DFT results

crystal & space group & case & functional & calculated minimum direct band gap [eV] \\
\hline
tetragonal Sr₂ZrTiO₆ & P4/mmm & - & DFT (PBE) & 2.124 \\
BaTiO2S & P4/mmm & on the lattice of PbTiO2S & GW (G0W0 from PBEsol) & 2.209 \\